First-principles data

When the etch step (*Ge)2GeBr2 + HBr(g) → (*Ge)GeBr3 + *GeH (HBr breaking the Ge-Ge back bond; once the site has reacted with 1 HBr) on hydrogen-passivated Ge(100)-2×1 surface with one hydrogen atom on each dimer atom (in-plane cell area of 1.28 nm²) is calculated with r²SCAN+rVV10, the ZPE correction to E_ads (before reaction) is 0.02 eV and the zero-point energy correction to the reaction energy relative to the separated reactants is 0.05 eV.

When the etch step (*Si)GeI3 + H2O(g) → *SiH + GeI3(OH)(g) (H2O breaking the last Ge-Si back bond) on H-terminated Si(111) (one H per surface Si atom) (in-plane cell area of 1.15 nm²) is calculated with r²SCAN+rVV10, the ZPE correction to E_ads (before reaction) is 0.04 eV and the change in zero-point energy from isolated reactants to isolated products is -0.02 eV.